First-principles data

Formula & Symmetry & System & Functional & Remark & Result \\
\hline
alpha-quartz silicon(IV) oxide & P3$_{2}$21 & Nb replacing Si, net spin 1 μB at charge 0 and 2 μB at charge -1 & hybrid DFT (HSE06) & such energies were too low in their lab check & E$_{opt}$ (vertical), electron photoionization to the conduction band from charge -1 2.41 eV; vertical optical emission energy, defect to valence band, charge -1 before capture 5.41 eV \\
alpha-Al2O3 & R-3c & interstitial Au, net spin 0 μB at charge +1 and 1 μB at charge 0, in a metastable form at charge 0 & hybrid DFT (HSE06) & one charge is never the lowest (negative U); it has rearranged away from the named sites; such energies were too low in their lab check & E$_{opt}$ (vertical), electron photoionization to the conduction band from charge 0 2.91 eV; vertical optical emission energy, defect to valence band, charge 0 before capture 5.21 eV \\
hexagonal lanthanum(III) oxide & - & O monovacancy, on the O site with 6 La neighbours at a mean 2.73 Å, net spin 0 μB at charge 0 and 1 μB at charge -1 & DD-r²SCAN & one charge is never the lowest (negative U); such values missed their lab check & E$_{opt}$ (vertical), electron photoionization to the conduction band from charge -1 1.49 eV \\
β-gallia & - & Tc replacing Ga, on the Ga site with 6 O neighbours at a mean 2.00 Å, net spin 3 μB at charge +1 and 2 μB at charge 0 & hybrid DFT (HSE06) & such energies were too low in their lab check & E$_{opt}$ (vertical), electron photoionization to the conduction band from charge 0 1.51 eV \\
monoclinic HfO2 & P21/c & Tc on Hf's site, net spin 2 μB at charge -1 and 1 μB at charge -2 & DFT (r2SCAN) & such energies were too low in their lab check & E$_{opt}$ (vertical), electron photoionization to the conduction band from charge -2 1.27 eV \\
monoclinic ZrO2 & P21/c & Cr on Zr's site, net spin 1 μB at charge +1 and 2 μB at charge 0 & DD-r²SCAN & the host also self-traps holes; such values missed their lab check & vertical photoionisation energy for hole release from charge state +1 2.36 eV \\
wurtzite gallium mononitride & - & Pb replacing Ga, net spin 0 μB at charge +1 and 1 μB at charge 0 & DFT (r2SCAN) & such energies were too low in their lab check & E$_{opt}$ (vertical), electron photoionization to the conduction band from charge 0 0.96 eV; vertical optical emission energy, defect to valence band, charge 0 before capture 1.40 eV \\
InGaZnO4 & P2/m & vacancy of In next to a vacancy of O, with its cations ordered, on the In site with 6 O neighbours at a mean 2.19 Å and the O site with 3 In + 1 Zn neighbours at a mean 2.12 Å, net spin 1 μB at charge +2 and 2 μB at charge +1, in a metastable form at charge +1 & DD-r²SCAN & one charge is never the lowest (negative U); such values missed their lab check & E$_{opt}$ (vertical), electron photoionization to the conduction band from charge +1 1.61 eV; vertical optical emission energy, defect to valence band, charge +1 before capture 2.47 eV \\
beta-Si3N4 & P63/m & Sb on N's site, on the N site with 3 Si neighbours at a mean 1.74 Å, net spin 1 μB at charge -1 and 0 μB at charge -2, in a metastable form at charge -2 & hybrid DFT (HSE06) & it has rearranged away from the named sites; one charge is never the lowest (negative U); such energies were too low in their lab check & E$_{opt}$ (vertical), electron photoionization to the conduction band from charge -2 2.81 eV; vertical optical emission energy, defect to valence band, charge -2 before capture 2.96 eV \\
cubic diamond (carbon) & - & substitutional Os atom, net spin 0 μB at charge 0 and 1 μB at charge -1 & DFT (r2SCAN) & one charge would lose its carrier to a band; such energies were too low in their lab check & E$_{opt}$ (vertical), electron photoionization to the conduction band from charge -1 0.09 eV; vertical optical emission energy, defect to valence band, charge -1 before capture 4.27 eV \\
zinc-blende SiGe & - & Si monovacancy, an ordered alloy, net spin 2 μB at charge -2 and 1 μB at charge -3 & DD-r²SCAN & the spin is unsure; such values missed their lab check & E$_{opt}$ (vertical), electron photoionization to the conduction band from charge -3 0.14 eV; vertical optical emission energy, defect to valence band, charge -3 before capture 0.95 eV \\
4H-carborundum & - & Cl replacing C adjacent to a C monovacancy, on the hexagonal site of C and the hexagonal site of C, net spin 1 μB at charge 0 and 0 μB at charge -1 & HISS & such values missed their lab check & E$_{opt}$ (vertical), electron photoionization to the conduction band from charge -1 1.09 eV; vertical optical emission energy, defect to valence band, charge -1 before capture 2.59 eV \\
hafnium zirconate (HfZrO$_{4}$) & Pc & O monovacancy, on the O site with 2 Hf + 2 Zr neighbours at a mean 2.19 Å, net spin 0 μB at charge 0 and 1 μB at charge -1, in a metastable form at charge 0 & HISS & such values missed their lab check & E$_{opt}$ (vertical), electron photoionization to the conduction band from charge -1 1.61 eV \\
diamond cubic elemental silicon & - & In–vacancy pair, net spin 2 μB at charge -1 and 1 μB at charge -2 & hybrid DFT (HSE06) & it has rearranged away from the named sites; the spin is unsure; such energies were too low in their lab check & E$_{opt}$ (vertical), electron photoionization to the conduction band from charge -2 0.06 eV; vertical optical emission energy, defect to valence band, charge -2 before capture 1.08 eV \\
bixbyite In2O3 & Ia-3 & vacancy of O next to interstitial H, net spin 1 μB at charge +2 and 0 μB at charge +1, in a metastable form at charge +1 & DFT (r2SCAN) & one charge is never the lowest (negative U); the pair isn't bound at some charges; such energies were too low in their lab check & E$_{opt}$ (vertical), electron photoionization to the conduction band from charge +1 0.43 eV \\